Calculated properties

formula; system; functional; remark; result
F-terminated m-HfO₂(1̄11) (18.3 F nm⁻²); "surface Hf atom (bonded to 4 F and 4 O; 2.3 Å below the adsorbate-free surface's top heavy atom) beside intact adsorbed MoO2Cl2, adsorbate coverage of 0.76 per nm²"; r²SCAN on r²SCAN+rVV10 geometries; "the surface is metastable, as it has a lower form; a bond of the surface opens"; "Bader charge of Hf (ground state) 2.74 e; Bader charge of Hf (with the core hole, counting its charge) 2.92 e"
(101) surface of α-cristobalite SiO₂ with a single-silanol density of 4.9 nm⁻²; Hf atom (bonded to 4 O, and to O of the surface) of intact adsorbed Hf(OiPr)4, adsorbate coverage of 0.61 per nm²; r²SCAN on r²SCAN+rVV10 geometries; at best metastable, as a reacted form is lower; "Bader charge of Hf (ground state) 2.57 e; Bader charge of Hf (with the core hole, counting its charge) 2.71 e; adsorbate's gain of Bader electrons with the core hole (which overstates the charge transfer) 0.10"